Simulation summary

A surface Co atom (bonded to H and 9 Co, and to O of the adsorbate; 0.1 Å above the adsorbate-free surface's top heavy atom) beside the adsorbed product of the step H2O → OH* + H* (H2O dissociates at a bond to H) on pristine cobalt (0001) substrate (surface coverage 1.19 nm⁻²) was studied in r2SCAN+rVV10 (remark: the product may have lower forms), where its Co-H bond distance equals 1.79 Å, its shortest Co–Co bond equals 2.43 Å, its longest Co-Co bond distance equals 2.58 Å and its substrate–adsorbate bond distance d(Co–O) equals 2.02 Å.